Computed values

[HSE06 hybrid DFT] trigonal ScAlN2(11-20) (space group P3m1), slab thickness = 5.0 Å: calculated electronic band gap = 2.76 eV
[HSE06@PBE] Ga3SeS2 (space group C2/m), sheet, 1 layer: calculated electronic band gap = 3.10 eV
[PBE+D2] 3R-molybdenum(IV) sulfide (space group R3m), free-standing 2D crystal, 2-layer slab: calculated electronic band gap = 1.20 eV
[DFT (PBEsol)] cubic KWO3 (space group Pm-3m): calculated electronic band gap = 0.00 eV
[DFT (PBEsol)] monoclinic diarsenic trisulfide (As2S3) (space group P2_1/c), free-standing 2D crystal, 2-layer slab: calculated electronic band gap = 1.64 eV [experimental value: bulk As2S3 (monoclinic, P21/c): band gap = 2.5 eV]
[DFT (PBEsol)] clausthalite (lead(II) selenide), (001) facet, slab thickness = 15.5 Å: calculated electronic band gap = 0.69 eV [experimental value: bulk PbSe (rocksalt, Fm-3m): band gap = 0.26 eV (direct)]
[DFT-LDA] trigonal TlGaSeTe (space group P-3m1): calculated electronic band gap = 0.00 eV
[GW (G₀W₀@PBE)] zinc-blende GaP (space group F-43m): calculated electronic band gap = 1.99 eV [experimental value: band gap = 2.25 eV (p-type)]